When Y3AuAl3Si2 [P-62m, no. 189] is calculated with SevenNet-l3i5 (machine-learned potential), the second-order elastic constant C44 is 41.38 GPa, the Poisson's ratio (Voigt–Reuss–Hill average) is 0.346, the longitudinal sound velocity vl (polycrystalline) is 4.723 km s⁻¹, the transverse sound velocity vt of the polycrystalline aggregate is 2.290 km s⁻¹ and the Debye temperature from elastic constants is 282.7 K.
We ran PET-OMat-S (machine-learned potential) on Pd4Ni4Pt [I4/mmm, no. 139] and found that its second-order elastic constant C44 is 96.11 GPa, its ω_max(Γ) of the simulation cell is 217.3 cm^-1, its mixing energy relative to Pd4Ni5 and Pd4Pt5 in the I4/mmm structure is -8.503 meV atom⁻¹, its Poisson's ratio (Voigt–Reuss–Hill average) is 0.345, its longitudinal sound velocity vl (polycrystalline) is 4.767 km s⁻¹ and its transverse sound velocity vt of the polycrystalline aggregate is 2.320 km s⁻¹.
When Mo2V3Co [R-3m, no. 166] is calculated with PET-OMat-S (machine-learned potential), the second-order elastic constant C44 is 42.83 GPa, the ω_max(Γ) of the simulation cell is 403.2 cm^-1, the Poisson's ratio (Voigt–Reuss–Hill average) is 0.376, the longitudinal sound velocity vl (polycrystalline) is 5.859 km s⁻¹, the transverse sound velocity vt of the polycrystalline aggregate is 2.612 km s⁻¹ and the Debye temperature from elastic constants is 366.3 K.
We ran PET-OMat-S (machine-learned potential) on La2PdGa10 [I4/mmm, no. 139] and found that its second-order elastic constant C44 is 25.05 GPa, its Poisson's ratio (Voigt–Reuss–Hill average) is 0.342, its longitudinal sound velocity vl (polycrystalline) is 3.777 km s⁻¹, its transverse sound velocity vt of the polycrystalline aggregate is 1.850 km s⁻¹ and its Debye temperature from elastic constants is 227.0 K.
We ran PET-OMat-S (machine-learned potential) on Sc3RhNi2Sn3 [P-62m, no. 189] and found that its second-order elastic constant C44 is 76.91 GPa, its Poisson's ratio (Voigt–Reuss–Hill average) is 0.280, its longitudinal sound velocity vl (polycrystalline) is 5.153 km s⁻¹, its transverse sound velocity vt of the polycrystalline aggregate is 2.846 km s⁻¹ and its Debye temperature from elastic constants is 357.8 K.
We ran PET-OMat-S (machine-learned potential) on IrCu3 [P4/nmm, no. 129] and found that its second-order elastic constant C44 is 102.7 GPa, its Poisson's ratio (Voigt–Reuss–Hill average) is 0.313, its longitudinal sound velocity vl (polycrystalline) is 4.629 km s⁻¹, its transverse sound velocity vt of the polycrystalline aggregate is 2.414 km s⁻¹ and its Debye temperature from elastic constants is 345.3 K.
We ran DFT (PBEsol) on LiFeHfTiO6 [R3, no. 146] and found that its second-order elastic constant C44 is 42.31 GPa, its ω_max(Γ) of the simulation cell is 703.0 cm^-1, its highest spin magnetic moment among all atomic sites is 3.810 μ_B, its mixing energy relative to LiFeTi2O6 and LiFeHf2O6 in the R3 structure is -0.104 meV atom⁻¹, its Poisson's ratio (Voigt–Reuss–Hill average) is 0.323 and its longitudinal sound velocity vl (polycrystalline) is 6.012 km s⁻¹.
When RuSn2 [I4/mcm] is calculated with SevenNet-l3i5 (machine-learned potential), the second-order elastic constant C44 is 16.08 GPa, the Poisson's ratio (Voigt–Reuss–Hill average) is 0.391, the longitudinal sound velocity vl (polycrystalline) is 3.803 km s⁻¹, the transverse sound velocity vt of the polycrystalline aggregate is 1.609 km s⁻¹ and the Debye temperature from elastic constants is 199.3 K.
When CaMg6Y2 [P6/mmm, no. 191] is calculated with MACE-MPA-0 (machine-learned potential), the second-order elastic constant C44 is 20.10 GPa, the Poisson's ratio (Voigt–Reuss–Hill average) is 0.222, the longitudinal sound velocity vl (polycrystalline) is 5.042 km s⁻¹, the transverse sound velocity vt of the polycrystalline aggregate is 3.015 km s⁻¹ and the Debye temperature from elastic constants is 329.8 K.
When Ti3TaIn2 [P4/mmm, no. 123] is calculated with PET-OMat-S (machine-learned potential), the second-order elastic constant C44 is 82.91 GPa, the Poisson's ratio (Voigt–Reuss–Hill average) is 0.311, the longitudinal sound velocity vl (polycrystalline) is 4.470 km s⁻¹, the transverse sound velocity vt of the polycrystalline aggregate is 2.340 km s⁻¹ and the Debye temperature from elastic constants is 292.9 K.
When CsKO8Br2 [R-3m] is calculated with r2SCAN meta-GGA, the second-order elastic constant C44 is 8.49 GPa, the Poisson's ratio (Voigt–Reuss–Hill average) is 0.331, the longitudinal sound velocity vl (polycrystalline) is 2.680 km s⁻¹, the transverse sound velocity vt of the polycrystalline aggregate is 1.347 km s⁻¹ and the Debye temperature from elastic constants is 170.3 K.
We ran PET-OMAD-S (machine-learned potential) on W4MoC5 [P-6m2] and found that its second-order elastic constant C44 is 257.6 GPa and its Poisson's ratio (Voigt–Reuss–Hill average) is 0.220.
We ran DFT (PBEsol) on In4GaAs5 [I-4] and found that its second-order elastic constant C44 is 38.07 GPa, its Poisson's ratio (Voigt–Reuss–Hill average) is 0.287, its calculated Vickers hardness (empirical relation) is 4.349 GPa, its longitudinal sound velocity vl (polycrystalline) is 4.169 km s⁻¹, its transverse sound velocity vt of the polycrystalline aggregate is 2.278 km s⁻¹ and its Debye temperature from elastic constants is 252.0 K.
When Ti2Ru3Ni2Al3 [P4mm, no. 99] is calculated with PET-OMat-S (machine-learned potential), the second-order elastic constant C44 is 87.53 GPa, the Poisson's ratio (Voigt–Reuss–Hill average) is 0.272, the longitudinal sound velocity vl (polycrystalline) is 6.483 km s⁻¹, the transverse sound velocity vt of the polycrystalline aggregate is 3.626 km s⁻¹ and the Debye temperature from elastic constants is 504.7 K.
We ran PET-OMat-S (machine-learned potential) on Ta3Nb4Rh [P4/mmm, no. 123] and found that its second-order elastic constant C44 is 30.36 GPa, its Poisson's ratio (Voigt–Reuss–Hill average) is 0.412, its longitudinal sound velocity vl (polycrystalline) is 4.427 km s⁻¹, its transverse sound velocity vt of the polycrystalline aggregate is 1.712 km s⁻¹ and its Debye temperature from elastic constants is 221.4 K.
When Cs2InBr5 [P4/mmm, no. 123] is calculated with DFT (PBEsol), the second-order elastic constant C44 is 3.31 GPa, the Poisson's ratio (Voigt–Reuss–Hill average) is 0.297, the longitudinal sound velocity vl (polycrystalline) is 2.077 km s⁻¹, the transverse sound velocity vt of the polycrystalline aggregate is 1.115 km s⁻¹ and the Debye temperature from elastic constants is 108.6 K.
When Rb2InBiBr6 [R3] is calculated with PET-MAD-S 1.6 (machine-learned potential), the second-order elastic constant C44 is 8.47 GPa, the ω_max(Γ) of the simulation cell is 153.6 cm^-1, the Poisson's ratio (Voigt–Reuss–Hill average) is 0.322, the longitudinal sound velocity vl (polycrystalline) is 2.302 km s⁻¹, the transverse sound velocity vt of the polycrystalline aggregate is 1.179 km s⁻¹ and the Debye temperature from elastic constants is 115.2 K.
We ran PET-OMat-S (machine-learned potential) on PtAg8 [I4/mmm, no. 139] and found that its second-order elastic constant C44 is 38.66 GPa, its ω_max(Γ) of the simulation cell is 148.0 cm^-1, its Poisson's ratio (Voigt–Reuss–Hill average) is 0.371, its longitudinal sound velocity vl (polycrystalline) is 3.430 km s⁻¹, its transverse sound velocity vt of the polycrystalline aggregate is 1.554 km s⁻¹ and its Debye temperature from elastic constants is 201.0 K.
We ran SevenNet-0 (machine-learned potential) on Ti2Ru3Sb2 [R3m, no. 160] and found that its second-order elastic constant C44 is 21.95 GPa, its Poisson's ratio (Voigt–Reuss–Hill average) is 0.419, its longitudinal sound velocity vl (polycrystalline) is 4.762 km s⁻¹, its transverse sound velocity vt of the polycrystalline aggregate is 1.779 km s⁻¹ and its Debye temperature from elastic constants is 232.4 K.
When MnNiCu2 [I4/mmm, no. 139] is calculated with MACE-MPA-0 (machine-learned potential), the second-order elastic constant C44 is 96.62 GPa, the Poisson's ratio (Voigt–Reuss–Hill average) is 0.320, the longitudinal sound velocity vl (polycrystalline) is 5.312 km s⁻¹, the transverse sound velocity vt of the polycrystalline aggregate is 2.731 km s⁻¹ and the Debye temperature from elastic constants is 395.0 K.
When Sn3P2Se6 [P-3, no. 147] is calculated with r2SCAN meta-GGA, the second-order elastic constant C44 is 18.65 GPa, the Poisson's ratio (Voigt–Reuss–Hill average) is 0.355, the longitudinal sound velocity vl (polycrystalline) is 3.183 km s⁻¹, the transverse sound velocity vt of the polycrystalline aggregate is 1.508 km s⁻¹ and the Debye temperature from elastic constants is 167.2 K.
We ran MACE-MPA-0 (machine-learned potential) on Sc6AlN7 [I4/mmm, no. 139] and found that its second-order elastic constant C44 is 170.4 GPa and its Poisson's ratio (Voigt–Reuss–Hill average) is 0.190.
When Hf2Ni2AlAs [I-42d] is calculated with HSE06 hybrid DFT, the second-order elastic constant C44 is 87.10 GPa, the Poisson's ratio (Voigt–Reuss–Hill average) is 0.253, the longitudinal sound velocity vl (polycrystalline) is 5.223 km s⁻¹, the transverse sound velocity vt of the polycrystalline aggregate is 3.005 km s⁻¹ and the Debye temperature from elastic constants is 388.9 K.
We ran SevenNet-l3i5 (machine-learned potential) on CaZnGe [P-62m, no. 189] and found that its second-order elastic constant C44 is 29.01 GPa, its Poisson's ratio (Voigt–Reuss–Hill average) is 0.299, its longitudinal sound velocity vl (polycrystalline) is 4.173 km s⁻¹, its transverse sound velocity vt of the polycrystalline aggregate is 2.233 km s⁻¹ and its Debye temperature from elastic constants is 269.3 K.